| Compound | Space group | Functional | Result |
|---|---|---|---|
| Rb2NaTmCl6 | Fm-3m | r²SCAN+rVV10 | elastic tensor component C11 55.6 GPa; elastic tensor component C12 10.5 GPa; elastic tensor component C44 10.4 GPa |
| BaZr(PO4)2 | P-3, no. 147 | r²SCAN | elastic tensor component C15 -2.2 GPa |